First-principles data

When S_P in B8 AlP (1 out of 24) is calculated with HSE06, the density of states within about 0.4 eV of the Fermi level is 0.065 states/eV per atom.
We ran GFN1-xTB (tight binding) on As_Se (site 1 of 3) in hexagonal TaW₃S₂Se₆ (P6̄m2) (1 out of 18) and found that its density of states within about 0.4 eV of the Fermi level is 0.293 states/eV per atom.
We ran optB88-vdW on neutral Ba_Ca in tetragonal BaCaSb (P4/nmm) (supercell size: 24 atoms) and found that its density of states within about 0.4 eV of the Fermi level is 1.152 states/eV per atom.
We ran r²SCAN on rhombohedral BaRh₂Sb (R3̄m) and found that its density of states within about 0.4 eV of the Fermi level is 0.471 states/eV per atom.
We ran v2-sregTM on orthorhombic Sc₄PBi₃ (Cmmm) and found that its density of states within about 0.4 eV of the Fermi level is 0.271 states/eV per atom.
We ran r2SCAN+SOC on Sc_Nb (site 3 of 7) in orthorhombic Ti₃Nb₁₃ (Amm2) (1 out of 26) and found that its density of states within about 0.4 eV of the Fermi level is 1.402 states/eV per atom.
We ran HSE06 on neutral Va_Zn in cubic HfRh₂Zn (Fm3̄m) (supercell size: 32 atoms) and found that its density of states within about 0.4 eV of the Fermi level is 0.180 states/eV per atom.
We ran HSE06 on neutral Cuᵢ in monoclinic Ge₃Sb₂SeTe₅ (Cm) (supercell size: 33 atoms) and found that its density of states within about 0.4 eV of the Fermi level is 0.305 states/eV per atom.
When orthorhombic AuCuAl (Ama2) is calculated with LDA (remark: doubtful), the density of states within about 0.4 eV of the Fermi level is 0.247 states/eV per atom.
We ran PBEsol on Sb_P (site 2 of 3) in tetragonal Y₂RuNi₃P₄ (P4̄m2) (1 out of 16) and found that its density of states within about 0.4 eV of the Fermi level is 0.448 states/eV per atom.
When Nb_Zr in tetragonal Zr₂WGe₂ (P4/mbm) (1 out of 12) is calculated with mBEEF, the density of states within about 0.4 eV of the Fermi level is 0.376 states/eV per atom.
We ran HISS on Pb substituting for Ti in NiAs-type TiSe (P63/mmc) (1 in 18) (remark: doubtful: the k-mesh, or the interpolation on it, may be too coarse) and found that its density of states within about 0.4 eV of the Fermi level is 0.408 states/eV per atom.